{"formula": "BaSr2In2O6", "sg": "I4mm", "xc": "r²SCAN + SOC", "spin-orbit-induced spin splitting in the valence band [meV]": 0.00, "conduction-band spin splitting [meV]": 0.00}